Computed values

## WSi4C5 in R3m, P substituting for C (site 1 of 5), 6.67% P
PBEsol results
D(E) averaged from about 0.4 eV below to about 0.4 eV above EF: 0.233 states/eV per atom

## hexagonal Ta₄AlC₃ in P6₃/mmc, F_C defect (site 2 of 2), 16.7% F doping
PBEsol results
D(E) averaged from about 0.4 eV below to about 0.4 eV above EF: 0.418 states/eV per atom

## hexagonal HfTaB₄ in P6/mmm, neutral Ta_Hf defect, 54 atoms per supercell
r2SCAN results
D(E) averaged from about 0.4 eV below to about 0.4 eV above EF: 0.236 states/eV per atom

## cubic PrPd₃S₄ in Pm3̄n
OFR2 results
D(E) averaged from about 0.4 eV below to about 0.4 eV above EF: 0.701 states/eV per atom
spin polarization around the Fermi energy: 62.91 %
largest local magnetic moment (spin contribution): 1.912 Bohr magnetons

## tetragonal Nb₂Pt₉Au in P4/mmm, neutral v_Pt defect (site 1 of 4), 24 atoms per supercell
r2SCAN+SOC results
D(E) averaged from about 0.4 eV below to about 0.4 eV above EF: 0.500 states/eV per atom

## cubic Mg₂Sc₆CO in Fm3̄m, Cd_Mg defect, 1-in-6 replacement
PBEsol results
D(E) averaged from about 0.4 eV below to about 0.4 eV above EF: 0.924 states/eV per atom

## rhombohedral Mg₂Pd₃Si in R3̄m, neutral v_Si defect, 24 atoms per supercell
PBEsol results
D(E) averaged from about 0.4 eV below to about 0.4 eV above EF: 0.338 states/eV per atom

## In2GaTe2Se in C2
HSE06 results
D(E) averaged from about 0.4 eV below to about 0.4 eV above EF: 0.329 states/eV per atom

## tetragonal Ta₂FeB₂ in P4/mbm, neutral Ta_Fe defect, 30 atoms per supercell
r2SCAN results
D(E) averaged from about 0.4 eV below to about 0.4 eV above EF: 0.330 states/eV per atom
spin polarization around the Fermi energy: 15.77 %
net magnetic moment of the simulation cell (spin only): 9.864 Bohr magnetons
largest local magnetic moment (spin contribution): 2.053 Bohr magnetons

## NiCu6Zn in P4/mmm, Pt substituting for Cu (site 1 of 2), 1 in 24
HSEsol results
D(E) averaged from about 0.4 eV below to about 0.4 eV above EF: 0.259 states/eV per atom

## hexagonal BaIr₂Ga₉ in P6/mmm, neutral v_Ir defect, 24 atoms per supercell
HSE06 results
D(E) averaged from about 0.4 eV below to about 0.4 eV above EF: 0.249 states/eV per atom

## tetragonal Hf₃Te₂ in I4/mmm, B_Te defect, 25% B doping
r2SCAN+rVV10 results
D(E) averaged from about 0.4 eV below to about 0.4 eV above EF: 0.466 states/eV per atom

## tetragonal YFeIrSi₂ in I4̄m2, Co_Fe defect, 1-in-5 replacement
HSE06 results
D(E) averaged from about 0.4 eV below to about 0.4 eV above EF: 0.282 states/eV per atom

## orthorhombic ordered LaPd₂In₀.₅Al₁.₅ in C222, neutral v_Pd defect (site 2 of 3), 30 atoms per supercell
HSE06 results
D(E) averaged from about 0.4 eV below to about 0.4 eV above EF: 0.496 states/eV per atom

## tetragonal Pd₉Cu₂Zn in P4/mmm, neutral v_Pd defect (site 1 of 4), 48 atoms per supercell
r2SCAN+rVV10 results
D(E) averaged from about 0.4 eV below to about 0.4 eV above EF: 0.844 states/eV per atom

## hexagonal ordered ZrPtGa₀.₅Al₀.₅ in P6̄m2, neutral Ga_Zr defect, 36 atoms per supercell
PBEsol results
D(E) averaged from about 0.4 eV below to about 0.4 eV above EF: 0.614 states/eV per atom

## tetragonal PdCrO₄ in I4₁md
optB88-vdW results
D(E) averaged from about 0.4 eV below to about 0.4 eV above EF: 0.428 states/eV per atom
spin polarization around the Fermi energy: 43.19 %
largest local magnetic moment (spin contribution): 1.757 Bohr magnetons

## monoclinic La₃Y₃P₂As₄ in C2
PBEsol results
D(E) averaged from about 0.4 eV below to about 0.4 eV above EF: 0.160 states/eV per atom
La₃PAs₂–Y₃PAs₂ mixing energy (Immm endmembers as reference): 21.32 meV/atom

## hexagonal TiCrP in P6̄2m
PBEsol results
D(E) averaged from about 0.4 eV below to about 0.4 eV above EF: 0.582 states/eV per atom
arithmetic mean of the Voigt and Reuss shear moduli: 135.1 GPa
Hill Young's modulus EH: 337.0 GPa
elastic stiffness c11: 403.8 GPa
elastic stiffness c12: 147.1 GPa
elastic stiffness c13: 144.0 GPa

## D022 Pd₃In, Ir_In defect, 1-in-8 replacement
optB86b-vdW results
D(E) averaged from about 0.4 eV below to about 0.4 eV above EF: 0.762 states/eV per atom

## tetragonal TaPdZn₂ in P4/mmm
r2SCAN results
D(E) averaged from about 0.4 eV below to about 0.4 eV above EF: 0.399 states/eV per atom

## cubic CdSe in Fm3̄m, Nb_Cd defect, 1-in-16 replacement
SG4 results
D(E) averaged from about 0.4 eV below to about 0.4 eV above EF: 0.280 states/eV per atom

## tetragonal Hf₂CrSi₂ in P4/mbm, W_Cr defect, 1-in-6 replacement
PBEsol results
D(E) averaged from about 0.4 eV below to about 0.4 eV above EF: 0.511 states/eV per atom

## monoclinic CaMg₂Zn₉ in C2/m
r2SCAN results
D(E) averaged from about 0.4 eV below to about 0.4 eV above EF: 0.276 states/eV per atom

## Mg2Sc3Ag in P4/mmm, neutral Mg vacancy, 24-atom cell
LDA results
D(E) averaged from about 0.4 eV below to about 0.4 eV above EF: 1.263 states/eV per atom

## tetragonal Nb₅S₄ in I4/m, P_S defect, 1-in-12 replacement
r2SCAN results
D(E) averaged from about 0.4 eV below to about 0.4 eV above EF: 0.468 states/eV per atom

## hexagonal Ba₃In₃Ga₂ in P6₃/mmc, neutral v_Ba defect (18-fold site), 32 atoms per supercell
MS1 results
D(E) averaged from about 0.4 eV below to about 0.4 eV above EF: 0.543 states/eV per atom

## rhombohedral V₄Mo₃ in R3̄m
HSE06 results
D(E) averaged from about 0.4 eV below to about 0.4 eV above EF: 0.682 states/eV per atom

## monoclinic MgLa₂Y in C2/m
optPBE-vdW results
D(E) averaged from about 0.4 eV below to about 0.4 eV above EF: 1.316 states/eV per atom

## L12 Fe₃Pt, In_Fe defect, 1-in-24 replacement
PBEsol results
D(E) averaged from about 0.4 eV below to about 0.4 eV above EF: 1.168 states/eV per atom
spin polarization around the Fermi energy: -25.47 %
largest local magnetic moment (spin contribution): 2.736 Bohr magnetons

## La2CrGa6 in Fm-3m, neutral Cr interstitial, 36-atom cell
PBEsol results
remark: not the ground state; doubtful
D(E) averaged from about 0.4 eV below to about 0.4 eV above EF: 0.486 states/eV per atom
spin polarization around the Fermi energy: 9.35 %
net magnetic moment of the simulation cell (spin only): 5.579 Bohr magnetons
largest local magnetic moment (spin contribution): 2.027 Bohr magnetons

## triclinic Ta₂WV₃C₆ in P1̄, Cr_V defect (site 2 of 2), 1-in-6 replacement
PBEsol results
D(E) averaged from about 0.4 eV below to about 0.4 eV above EF: 0.466 states/eV per atom
spin polarization around the Fermi energy: 2.81 %
net magnetic moment of the simulation cell (spin only): 1.038 Bohr magnetons
largest local magnetic moment (spin contribution): 1.208 Bohr magnetons